[DFT-r2SCAN] C1 Ca1 F1 Sc1 [R3m]: magnetic moment = 0.00 μB per atom
[DFT-r2SCAN] zirconium titanium tungsten nitride ZrTi2WN6 [Pmm2]: magnetic moment = 0.00 μB per atom